compound  space group  system  theory  electron affinity [eV]
ZnCdCl4  C2/m  sheet, 1-layer-thick film  PBE+D3(BJ)  3.76
ZnHgCdTe3(100) surface  Imm2  t_film = 4.5 Å  HSE06@PBE  3.22
Sr2CN2Cl2(100) surface  C2/m  t_film = 9.5 Å  revPBE  0.35
Zn2SeS(11-20) surface  P3m1  t_film = 3.9 Å  PBEsol  3.19
CdSiAs2 (cadmium silicon diarsenide)  -  (11-20) film, thickness: approx. 8 Å, indexing: ordered cell, substitution: P for outermost As  PBE+D3(BJ)  4.58
ZnMgO2(110) surface  P4/mmm  t_film = 8.6 Å  PBE0@PBE  2.78
AgInTe2(100) surface  P-42_1m  t_film = 14.7 Å  PBE  4.27
Bi2Te3 (dibismuth tritelluride)  -  neutral V_Te (6-fold site) in a sheet, 35 atoms per supercell  PBEsol  4.27